First-principles data

With DFT (r2SCAN), we obtain for a (110)-oriented surface of Co-Ag-Zn compound CoAg₃Zn₄ (P4/mmm) (6.0 Å thick layer) a spin polarisation near the Fermi level of -12.80 % and a largest spin moment on one atom of 1.743 μB. With MACE-MPA-0 (machine-learned potential), we obtain for a (010)-oriented surface of rubidium lithium lead oxide Rb₂Li₂PbO₄ (C2/m) (3.4 Å thick layer) a surface energy of 0.56 J/m2. Calculations on a (111)-oriented surface of Zr-Cd compound ZrCd₃ (Pm-3m) (15.0 Å thick layer) with HSE03 yield a calculated band gap of 0.00 eV. With r2SCAN+SOC, we obtain for a (110)-oriented surface of platinum silicide PtSi₂ (Pnnm) (12.3 Å thick layer) a work function of 4.64 eV.